crystal; case; theory; mean qB(Ce) [e]; mean qB(Hf) [e]; mean qB(O) [e]
P21/c HfO₂ doped with 6.25% Ce on cation sites, the dopants filling adjacent cation planes in turn perpendicular to the b axis of the polar phase; no applied stress or strain, modeled with a Hf₃₀Ce₂O₆₄ cell; r2SCAN+rVV10; 2.41; 2.72; -1.35